Calculated properties

formula & space group & system & functional & remark & result \\
\hline
IrAsTe & P21/c & (001) surface, 12.4 Å film & DFT-r2SCAN & - & surface energy 0.97 J/m² \\
monoclinic SnTi2Hf2S10 & C2/m, #12 & - & PET-MAD-S 1.6+D3(BJ) (machine-learned potential) & - & shear modulus (Hill average) 24.94 GPa; Young's modulus (Hill average) 61.64 GPa; Poisson's ratio (Hill average) 0.236 \\
6H-FeBaO3 & P6_3/mmc, #194 & neutral native O interstitial, supercell size: 30 atoms & DFT-PBEsol & - & density of states within about 0.4 eV of the Fermi level 0.284 states/eV per atom; spin polarisation near the Fermi level -38.75 %; net spin moment of the cell 19.9 μB; largest spin moment on one atom 3.391 μB \\
hexagonal Pb3Ca5(10-11) surface & P6_3/mcm, #193 & 7.8 Å slab & DFT-r2SCAN & - & density of states within about 0.2 eV of the Fermi level 0.641 states/eV per atom \\
NbCo4Cu & F-43m & Zn substituting for Co, 1 in 16 & vdW-DF & doubtful & net spin moment of the cell 10.49 μB \\
tetragonal Co4ZrGe6(100) surface & I-42m, #121 & 9.2 Å slab & DFT-HSE06 & - & density of states within about 0.2 eV of the Fermi level 0.308 states/eV per atom \\
SnAg2InBi & P3m1 & - & PET-MAD-S 1.6 (machine-learned potential) & - & bulk modulus 53 GPa \\
triclinic Pb2STe & P1, #1 & Se substitutional on S (site 2 of 3), site fraction 1/6 & DFT-PBEsol & - & substitution energy -0.03 eV \\